crystal & system & theory & remark & result \\
\hline
oxygen-deficient Al-doped rutile TiO2 (2 Ti-site Al and 1 O vacancy in 16 f.u.) & lowest-energy config. found, (101) film, ε_biaxial = +2%, SG P1 & DFT (LDA) & not checked against measurements; the rutile cell can't hold a distortion that may lower it; for one orientation of the dopants & calculated band gap 1.99 eV \\
SrZrO3 with the perovskite structure & P21/c phase, (111) film, biaxial strain of -2% & DFT (LDA) & not checked against measurements & calculated band gap 3.80 eV \\
La-doped wurtzite Al0.75Sc0.25N with La on 16.7% of cation sites & (0001)-oriented film at -3% biaxial strain, single Al28Sc12La8N48 special quasirandom structure & DFT (LDA) & the same calculation in HSE06 missed its lab check & calculated band gap (counting any defect levels) 2.12 eV \\
polar orthorhombic (Pca21) HfO2 with Al on 6.25% of the cation sites and compensating vacancies on 1.56% of the O sites & clamped to the polar phase's (001) plane at +1% biaxial strain, in its own lowest orientation, one quasi-random Hf30Al2O63 cell & r2SCAN+rVV10 & not checked against measurements & calculated band gap (counting any defect levels) 4.22 eV \\
antipolar Pbca Hf0.5Zr0.5O2 with a cation-site Sn fraction of 6.25% and an uncompensated O-site vacancy fraction of 3.12% & zero pressure, one Hf15Zr15Sn2O62 SQS & HSE06 on r2SCAN+rVV10 geometries & not checked against measurements & calculated band gap (counting any defect levels) 3.63 eV \\
rock salt GaN with Be on 12.5% of the cation sites and compensating vacancies on 4.17% of the N sites & stress-free, one quasi-random Ga42Be6N46 cell & HSE06 on r2SCAN+rVV10 geometries & this method missed its lab check & calculated band gap (counting any defect levels) 2.49 eV \\
bilayer of α-In2Se3 (fourfold side up) on α-In2Se3 (fourfold side down) in AbBcA CaBbC stacking & site letters run upward through the stack, cations lowercase and anions uppercase & HSE06 on r2SCAN+rVV10 geometries & not checked against measurements & calculated band gap 1.37 eV \\
polar orthorhombic (Pca21) HfO2 with Gd on 12.5% of the cation sites and Nb on 12.5% of the cation sites & stress-free, one quasi-random Hf24Gd4Nb4O64 cell, uniform polarization reversal through the tetragonal structure & HSE06 on r2SCAN+rVV10 geometries & 4f levels left out & calculated band gap (at the transition state) 4.69 eV \\
polar o-phase ZrO2:Ce (12.5% of cations) with the Ce atoms clustered on neighbouring sites & Zr28Ce4O64 supercell, zero stress & DFT-HSE06 & not checked against measurements & calculated band gap (counting any defect levels) 3.99 eV \\
polar Pca2₁ ZrO2 with anion-site N at 6.25% and charge-compensating O vacancies at 3.12% of the O sites & Zr32O58N4 supercell, zero stress & DFT-HSE06 & not checked against measurements; the polar phase is strongly distorted; a more distorted form of the stress-free polar phase is lower & calculated band gap (counting any defect levels) 4.51 eV \\
zinc blende GaN with Be on 2.08% of the cation sites and O on 2.08% of the anion sites & stress-free, one quasi-random Ga47BeN47O cell & DFT (LDA) & the same calculation in HSE06 missed its lab check & calculated band gap (counting any defect levels) 1.96 eV \\
antipolar Pbca phase of ZrO2 with Sm substituted on 6.25% of the cation sites and 1.56% of the O sites vacant for charge compensation & zero pressure, one Zr30Sm2O63 SQS & HSE06 on r2SCAN+rVV10 geometries & not checked against measurements; 4f levels left out & calculated band gap (counting any defect levels) 4.92 eV \\
layered hexagonal AlN alloyed with Sc (50% of the cation sublattice), flat layers imposed & lattice-matched in plane to wurtzite (0001), biaxially strained by -2%, one SQS supercell (Al24Sc24N48) & HSE06 on r2SCAN+rVV10 geometries & this method missed its lab check & calculated band gap (counting any defect levels) 2.00 eV \\
HfO2 (polar orthorhombic Pca2₁) doped with Sr on 3.12% of the cation sublattice and charge-balanced by vacancies on 1.56% of O sites & (001) epitaxial film, biaxial strain of +3%, alloy modelled by one Hf31SrO63 SQS, spatially uniform switching where the spacer layers turn polar and the polar layers turn into spacers & HSE06 on r2SCAN+rVV10 geometries & - & calculated band gap (at the transition state) 5.28 eV \\
orthorhombic Pca2₁ ZrO2 & coherent with the (111) plane of the polar phase at +2% biaxial strain, in its own most stable orientation & HSE06 on r2SCAN+rVV10 geometries & not checked against measurements & calculated band gap 5.50 eV \\
polar orthorhombic (Pca21) HfO2 with Gd on 6.25% of the cation sites and F on 3.12% of the anion sites & zero pressure, one Hf30Gd2O62F2 SQS & DFT-PBEsol & not checked against measurements; 4f levels left out & calculated band gap (counting any defect levels) 4.33 eV \\
aluminum and fluorine co-doped monoclinic Hf0.5Zr0.5O2 (P21/c) with cation-site and anion-site dopant fractions of 3.12% and 1.56% respectively & zero pressure, one Zr16Hf15AlO63F SQS & HSE06 on r2SCAN+rVV10 geometries & not checked against measurements & calculated band gap (counting any defect levels) 5.38 eV \\
magnesium- and tantalum-codoped wurtzite AlN, with 8.33% and 4.17% of cation sites occupied, respectively & zero stress, single Al42Mg4Ta2N48 SQS, homogeneous polarization switching via the nonpolar h-BN-like phase & HSE06 on r2SCAN+rVV10 geometries & - & calculated band gap (at the transition state) 2.90 eV \\
cubic zinc-blende GaN with 50% of the cations substituted by Lu & zero pressure, one Ga24Lu24N48 SQS & HSE06 on r2SCAN+rVV10 geometries & this method missed its lab check & calculated band gap (counting any defect levels) 3.09 eV \\
layered hexagonal phase of AlN with hafnium on 12.5% of the cation sites and a compensating cation-vacancy concentration of 4.17% of those sites, constrained to stay flat & zero pressure, one Al40Hf6N48 SQS & DFT-PBEsol & the same calculation in HSE06 missed its lab check & calculated band gap (counting any defect levels) 2.45 eV \\
TiO2 with a rutile-type crystal structure & (101) layer lattice-matched to WO2 by in-plane strain, P1 symmetry & DD-PBE0 on r2SCAN+rVV10 geometries & not checked against measurements & calculated band gap 3.48 eV \\
monoclinic (P21/c) ZrO2 with Si on 6.25% of the cation sites & clamped to the polar phase's (001) plane at +1% biaxial strain, in its own lowest orientation, one quasi-random Zr30Si2O64 cell & HSE06 on r2SCAN+rVV10 geometries & not checked against measurements & calculated band gap (counting any defect levels) 5.46 eV \\
antipolar Pbca phase of Hf0.5Zr0.5O2 with Sc substituted on 6.25% of the cation sites and 1.56% of the O sites vacant for charge compensation & film constrained in plane to the (001) net of the polar phase, biaxially strained by +1%, own lowest-energy orientation, alloy modeled by one Hf15Zr15Sc2O63 SQS & DFT (LDA) & not checked against measurements & calculated band gap (counting any defect levels) 3.56 eV \\
ZrO2 (polar orthorhombic Pca2₁) doped with Sc on 6.25% of the cation sublattice and charge-balanced by vacancies on 1.56% of O sites & σ = 0, Zr30Sc2O63 SQS (one configuration), homogeneous P reversal through Pbcm, O anions traversing the metal planes & HSE06 on r2SCAN+rVV10 geometries & - & calculated band gap (at the transition state) 4.75 eV \\
TiO2 with a rutile-type crystal structure & (110) film strained 50% of the way to the lattice of SnO2, space group Ima2 & HSE06 on r2SCAN+rVV10 geometries & not checked against measurements & calculated band gap 3.51 eV \\
180° polarization domain wall on (21-30) in wurtzite-structure CuI & IDB* inversion domain boundary, kinks every 2½ unit cells, wall step by motion of these kinks, biaxial strain of +3% normal to the c axis & HSE06 on r2SCAN+rVV10 geometries & not checked against measurements; small changes of the gap are unreliable & calculated band gap (of a single domain, on the supercell's k-mesh) 2.60 eV; calculated band gap (with the walls, on the supercell's k-mesh) 2.57 eV; valence-band offset relative to a single domain -0.03 eV; CBO relative to a single domain -0.06 eV \\
tetragonal (P42/nmc) HfO2 with Al on 6.25% of the cation sites, compensating vacancies on 1.56% of the O sites and uncompensated vacancies on 1.56% of the O sites & stress-free, one quasi-random Hf30Al2O62 cell & HSE06 on r2SCAN+rVV10 geometries & not checked against measurements; the tetragonal cell is distorted, and is tetragonal only on average & calculated band gap (counting any defect levels) 2.55 eV \\
rock salt AlN with Mg on 4.17% of the cation sites and Hf on 4.17% of the cation sites & stress-free, one quasi-random Al44Mg2Hf2N48 cell & DFT-r2SCAN & the same calculation in HSE06 missed its lab check & calculated band gap (counting any defect levels) 3.50 eV \\
AbC/AcB structure of antiparallel (AP) bilayer HfSe2 & biaxial strain of +4%, stacking sequence read from the bottom up, capital letters denote anions & HSE06 on r2SCAN+rVV10 geometries & not checked against measurements & calculated band gap 1.71 eV \\
monoclinic (P21/c) ZrO2 with Ti on 12.5% of the cation sites & clamped to the polar phase's (111) plane at 0% biaxial strain, in its own lowest orientation, one quasi-random Zr28Ti4O64 cell & HSE06 on r2SCAN+rVV10 geometries & not checked against measurements; the monoclinic phase is strongly distorted & calculated band gap (counting any defect levels) 4.87 eV \\
layered hexagonal (held flat) AlN with B on 6.25% of the cation sites & stress-free, one quasi-random Al45B3N48 cell & DFT (LDA) & the same calculation in HSE06 missed its lab check & calculated band gap (counting any defect levels) 3.24 eV \\
layered hexagonal GaN alloyed with Lu (8.33% of the cation sublattice), flat layers imposed & lattice-matched in plane to wurtzite (0001), biaxially strained by +2%, one SQS supercell (Ga44Lu4N48) & HSE06 on r2SCAN+rVV10 geometries & this method missed its lab check & calculated band gap (counting any defect levels) 2.80 eV \\